CsPuO4 (P21/c), temperature: 300, mass of: Cs, mass: 204.0 | Boltzmann equation in PET-OMat, on a structure that the potential relaxed and DFT didn't, with Cs's mass set to 204 (remark: without scattering by spins) | lattice thermal conductivity along b at 300 K by the Boltzmann equation in a learned potential, with one element's mass changed 1.33 W/(m K) | lattice thermal conductivity along c at 300 K by the Boltzmann equation in a learned potential, with one element's mass changed 1.48 W/(m K)